ZnBeGe₂N₄ (I4̄, No. 82) by the study of doping limits (r²SCAN, against HSE06's band edges) → p-type dopability limit above the valence band edge 1.41 eV, upper limit of the Fermi level under n-type doping, measured down from the CBM 0.71 eV